pristine molybdenum (110) substrate, C atom (in CO; bonded to O, and to 3 Mo of the surface) of reacted COS (split into CO (on Mo) and S (on Mo)), surface coverage 0.89 nm⁻² by PBEsol ΔSCF on r2SCAN+rVV10 geometries (remark: its lab check passed, but had no case like this; other products may be lower) → C 1s XPS peak position on a Fermi-referenced binding-energy scale calibrated with one measured line 284.92 eV
CH2NH* on Ru(10-15) by rev-vdW-DF2 (remark: this method missed its lab check) → surface binding energy of the adsorbate, E_b (negative if bound) -2.35 eV, reaction energy to form it from the gases CH4, NH3 and H2 0.05 eV
graphite(0001) surface, one impact of a neutral 5 eV Ar atom, target at 0 K, bombarded at 45° to the normal, line of incidence 1.26 and 0.43 Å from two C atoms in the top surface plane, depth zero at the highest host atom, negative on the vacuum side by r2SCAN molecular dynamics (remark: the total energy wasn't well conserved; one trajectory, not a mean) → rise in potential energy 98.8 fs into the simulation 1.32 eV, rise in potential energy 117 fs into the simulation 1.29 eV, rise in potential energy 135.2 fs into the simulation 1.38 eV, rise in potential energy 153.3 fs into the simulation 0.92 eV, rise in potential energy 194.9 fs into the simulation 0.47 eV
alpha-quartz SiO2 [P3_221], O vacancy, μ_tot(q = +1) = 1 μB, μ_tot(q = 0) = 0 μB, q = 0 in a metastable atomic configuration by HSE (remark: one charge is never the lowest (negative U); such values missed their lab check) → luminescence band width at 0 K for capture of an electron by the defect with charge +1 0.69 eV, spectral width of the emission at T = 0 K (h⁺ capture, initial q = 0) 0.72 eV
acid dissociation [SeO2(OH)]⁻ ⇌ [SeO3]²⁻ + H⁺ in aqueous solution by ωB97M-V/SMD//B3LYP-D4 with no outer waters and a literature proton hydration energy (remark: this method missed its lab check; the method's mean absolute error on like measurements is 4.1 log units) → acidity constant pK_a at 25 °C 14.4, standard Gibbs free energy of reaction at 25 °C 82.0 kJ/mol
decomposition of surface-bound ZnF2 to surface-bound ZnF and fluorine adatom on W(110) by RPBE//rev-vdW-DF2 (remark: an adsorbate has partly split; no saddle, as the path falls straight to the products) → activation energy along the proposed path, from the adsorbed reactant 0.16 eV
Sc occupying an Al site at the coincidence-site-lattice Σ3 (112)[1-10] symmetric tilt boundary in L1_2 Al3Sc, on an Al site 0.9 Å from the boundary plane, one antisite atom per 1.64 nm² by r²SCAN (remark: not checked against measurements) → bulk-to-segregation-site energy difference for the solute, substitutional in bulk Al3Sc as reference (negative = exothermic segregation) -0.87 eV
amorphous In2O3, In atom (bonded to 6 O; 3.61 Å from the defect) at an O vacancy (charge +2; the missing O was bonded to 3 In; nearest metals In at 2.5 Å, In at 2.9 Å, In at 3.2 Å, In at 3.6 Å and In at 3.8 Å) by r²SCAN (remark: not checked against measurements; a learned potential made the glass; includes a lasting rearrangement of the glass; without the cell's charged background, about 0.2 eV higher per unit of positive charge; with the core hole its sign may differ) → ΔE_B(In 1s, initial state) with respect to the pristine-film In average 0.13 eV, initial-state ΔBE(In 1s) vs. the same atom without the defect -0.04 eV
a-In–Ga–Zn–O with cation ratio In:Ga:Zn = 1:3:6, O atom (bonded to 1 In and 3 Zn; 3.43 Å from the defect) at interstitial H (charge -1; as a hydroxyl; nearest metals Zn at 2.4 Å, Ga at 2.4 Å, Zn at 2.6 Å, Ga at 2.9 Å and Zn at 3.2 Å) by HSE06 on r2SCAN geometries (remark: such values missed their lab check; a learned potential made the glass; it may ionize in a larger cell; metals trap two of the electrons, and in HSE06 such forms are almost never as stable as charge +1) → electric quadrupole coupling constant C_Q of the O-17 nucleus 2.06 MHz
aqueous oxidation of the Si-H bond of Si(OSiH3)(SiH3)2-H (a cluster model of silicon's native oxide) by H2O2, stepwise oxidation mechanism, 3 additional explicit waters, etchant concentration 1 mol/L by LC-ωPBE-D3(BJ)/SMD//B3LYP-D4 (remark: this method missed its lab check) → largest free energy barrier at 25 °C measured from the reactants or any preceding minimum 144.4 kJ/mol, log10(k_Eyring/s⁻¹) per bond at 25 °C with 1 mol/L etchant -12.5
the aqueous cleavage of the Si-O bond of Si(OH)F2-OSiH3 (a cluster model of SiO2) by water (helped by H2PO4⁻), 3 further explicit waters, etchant at 1 mol/L, associative path by ωB97M-V/SMD//B3LYP-D4 (remark: this method missed its lab check; the change with temperature is unreliable) → largest free energy barrier at 80 °C measured from the reactants or any preceding minimum 46.5 kJ/mol, log10(k_Eyring/s⁻¹) per bond at 80 °C with 1 mol/L etchant 6.0, largest free energy barrier at 160 °C measured from the reactants or any preceding minimum 62.3 kJ/mol, log10(k_Eyring/s⁻¹) per bond at 160 °C with 1 mol/L etchant 5.4
SiC [F-43m], perfect screw dislocation, Burgers vector 1/2⟨110⟩, line along ⟨110⟩, core structure: shuffle set, in the middle of a six-membered ring, dipole array with cores 15 Å apart by dielectric-dependent r2SCAN hybrid on r2SCAN geometries (remark: not checked against measurements) → dislocation line energy (core + elastic) 2.249 eV/Å
clean (111) surface of copper, reaction Ru(EtCp)2 → C14H17Ru* + H* (by C-H scission; Ru(EtCp)2 = bis(ethylcyclopentadienyl)ruthenium) at a full inhibitor layer of pyridine (bound by pyridine → C5H4N* + ½ H2; 4.7 per nm²), less one molecule per cell,, 1.48 nm² supercell by r2SCAN+rVV10 (remark: an unconfirmed saddle) → d(C–H) of the reacting pair at the TS 1.68 Å, d(H–Cu) of the reacting pair at the TS 1.67 Å, d(C–Cu) of the reacting pair at the TS 2.05 Å
amorphous In-Ga oxide (In:Ga = 3:1), O atom (bonded to 3 In at 2.03 to 2.07 Å), defect-free, quenched sample 2 by r²SCAN (remark: such values missed their lab check; a learned potential made the glass) → electric quadrupole coupling constant C_Q of the O-17 nucleus 5.41 MHz, electric-field-gradient (EFG) asymmetry η 0.16
InGaZnO4 (R3m) with Zr on 11.1% of the Ga sites (1.4×10²¹ cm⁻³), crystal with Ga and Zn in separate layers, periodic array of neutral dopants, at the undoped r2SCAN lattice, no spin-orbit coupling by LAK on r2SCAN geometries (remark: not checked against measurements) → ε_F − ε_c 1.257 eV
dissociation of adsorbed Ru(C2H5)Cl(CO)3 into adsorbed RuCl(CO)3 and C2H5 on the Al-terminated RuAl(100) surface by harmonic transition-state theory on r2SCAN+rVV10//rev-vdW-DF2 (remark: the same calculation in rev-vdW-DF2 missed its lab check on barriers) → log10 of the forward rate constant in s⁻¹ at 200 °C 8.0, log10 of the forward rate constant in s⁻¹ at 300 °C 9.0, log10 of the forward rate constant in s⁻¹ at 400 °C 9.7, 300 °C reverse rate constant per site at unit coverages, log10(k/s⁻¹) 1.3